Calculated properties

TaSiAs in P4/nmm by r2SCAN => density of states within about 0.4 eV of the Fermi level 0.233 states/eV per atom
RuIrO₄ in P-42₁m, No. 113, Bi incorporated on the Ru sublattice, 1 out of 4 by BLYP => density of states within about 0.4 eV of the Fermi level 0.608 states/eV per atom
Hf₃Ru₃BiAs₂ in P3, No. 143 by SCAN => density of states within about 0.4 eV of the Fermi level 0.448 states/eV per atom
Si₃C in P-1, No. 2 by r2SCAN => density of states within about 0.4 eV of the Fermi level 0.097 states/eV per atom
LaPd₅ in P6/mmm, No. 191, neutral missing Pd atom (8-fold site), supercell of 36 atoms by PBEsol => density of states within about 0.4 eV of the Fermi level 0.717 states/eV per atom
Ge₇Si in R3, No. 146, Sb incorporated on the Ge sublattice (site 2 of 3), dopant: Sb, 3.57% by PBE => density of states within about 0.4 eV of the Fermi level 0.241 states/eV per atom
LuIn₃ in Pm-3m, No. 221 by PBEsol (remark: doubtful) => density of states within about 0.4 eV of the Fermi level 0.364 states/eV per atom
211 MAX phase V₂AlC, neutral C-on-Al antisite defect, supercell of 32 atoms by r2SCAN => density of states within about 0.4 eV of the Fermi level 0.579 states/eV per atom
Hf₂ZrC₂N in P3m1, No. 156, neutral native C interstitial, +2.4% biaxial strain in the (0001) plane, 24-atom supercell by PBE => density of states within about 0.4 eV of the Fermi level 0.230 states/eV per atom
Cr₃Fe₃Ir₂ in P-6m2, No. 187, Mn incorporated on the Fe sublattice, 1 out of 9 by PBE (remark: doubtful) => density of states within about 0.4 eV of the Fermi level 1.024 states/eV per atom
NiAlO₃ in R-3, No. 148 by PBE => density of states within about 0.4 eV of the Fermi level 0.408 states/eV per atom, spin polarisation near the Fermi level 99.18 %, largest spin moment on one atom 0.847 μB
TiSnS₂Te₂ in P3m1, No. 156 by r2SCAN+D3(BJ) (remark: doubtful) => density of states within about 0.4 eV of the Fermi level 0.343 states/eV per atom
Mo₄S₄SeTe₃ in P3m1, No. 156, neutral missing Te atom (site 1 of 3), supercell of 36 atoms by LDA => density of states within about 0.4 eV of the Fermi level 0.131 states/eV per atom
Hf3NbN4 in Pm-3m by LAK => density of states within about 0.4 eV of the Fermi level 0.384 states/eV per atom
LaPt₂Si₂ in P4/nmm, No. 129 by PBEsol => density of states within about 0.4 eV of the Fermi level 0.488 states/eV per atom
2H-Ag, neutral interstitial B, -0.75% biaxial strain in the (0001) plane, 36-atom supercell by PBE => density of states within about 0.4 eV of the Fermi level 0.282 states/eV per atom
Zr₂AlN in P6₃/mmc, No. 194, Ge incorporated on the Al sublattice, dopant: Ge, 25% by PBE => density of states within about 0.4 eV of the Fermi level 0.397 states/eV per atom
Cu₃Sn in P6₃/mmc, No. 194, Fe incorporated on the Cu sublattice, 1 out of 18 by PBEsol => density of states within about 0.4 eV of the Fermi level 0.361 states/eV per atom, spin polarisation near the Fermi level -22.85 %, net spin moment of the cell 2.568 μB, largest spin moment on one atom 2.249 μB
TiTa2AlC2 in P3m1, Nb substituting for Ta (site 2 of 4), 8.33% Nb by PBEsol => density of states within about 0.4 eV of the Fermi level 0.335 states/eV per atom
TaSi₄C₅ in Imm2, No. 44, P incorporated on the Si sublattice (site 2 of 2), dopant: P, 12.5% by PBE => density of states within about 0.4 eV of the Fermi level 0.228 states/eV per atom
TaNbC in P3m1, neutral Ta-on-Nb antisite, 27-atom cell by PBE => density of states within about 0.4 eV of the Fermi level 0.370 states/eV per atom
ScHfCu₂ in P4/mmm, No. 123 by LAK => density of states within about 0.4 eV of the Fermi level 0.816 states/eV per atom
TaHf₅CN₅ in P3m1, No. 156, W incorporated on the Ta sublattice, 1 out of 4 by PBE (remark: doubtful: the cells may differ in a second way, such as a distortion that only some of them made, so their differences needn't come from the stated change) => density of states within about 0.4 eV of the Fermi level 0.240 states/eV per atom
Ti8Si5Ge3 in P2/m, neutral Si vacancy (site 4 of 4), 32-atom cell by PBEsol => density of states within about 0.4 eV of the Fermi level 0.659 states/eV per atom
NbS₂, 2D sheet by revPBE (remark: doubtful: the average over energy may be far from the value at the Fermi level itself, and can even change the other way) => density of states within about 0.4 eV of the Fermi level 0.667 states/eV per atom
Zr₄CN₃ in Pmmm, No. 47 by r2SCAN => density of states within about 0.4 eV of the Fermi level 0.303 states/eV per atom
Fe₂As in P4/nmm, No. 129, Ni incorporated on the Fe sublattice (12-fold site), 1 out of 16 by r2SCAN => density of states within about 0.4 eV of the Fermi level 0.581 states/eV per atom, spin polarisation near the Fermi level -32.91 %, net spin moment of the cell 41.64 μB, largest spin moment on one atom 2.954 μB
Ta₂Si in I4/mcm, No. 140, As incorporated on the Si sublattice, 1 out of 8 by PBEsol => density of states within about 0.4 eV of the Fermi level 0.600 states/eV per atom
RuCuAl4 in I422, neutral Al vacancy, 24-atom cell by vdW-DF-cx => density of states within about 0.4 eV of the Fermi level 0.464 states/eV per atom
TaSiC₂ in P6₃mc, No. 186 by PBEsol => density of states within about 0.4 eV of the Fermi level 0.343 states/eV per atom
AlB2-type YSi₂, Ge incorporated on the Si sublattice, dopant: Ge, 6.25% by PBEsol => density of states within about 0.4 eV of the Fermi level 0.510 states/eV per atom
Hf₅NbC₆ in C2/m, No. 12 by PBEsol => density of states within about 0.4 eV of the Fermi level 0.193 states/eV per atom